First-principles data

Ta4Mo3Ir in Pmmm (+0.8% (001) biaxial strain) was studied in OFR2, where its DOS near E_F (about ±0.2 eV) equals 0.561 states/eV per atom, its energy relative to the unstrained structure equals 2.310 meV per atom and its mean in-plane normal stress in the tension-positive convention equals 2.997 GPa.
Within optB86b-vdW, FeRh2Ga3 in P4/mmm (fixed FeRh2Al3 cell) is found to have a DOS near E_F (about ±0.2 eV) of 0.416 states/eV per atom.
Within HSE06, VSn in P2_13 is found to have a DOS near E_F (about ±0.2 eV) of 0.421 states/eV per atom, an elastic modulus C11 of 133.5 GPa, an elastic modulus C12 of 141.4 GPa and an elastic modulus C44 of -67.92 GPa.
TiCo3 in Fm-3m was studied in HSE06 (remark: doubtful), where its DOS near E_F (about ±0.2 eV) equals 0.426 states/eV per atom, its near-E_F spin polarization equals -19.48 % and its largest single-site spin moment (m_max) equals 2.075 Bohr magnetons.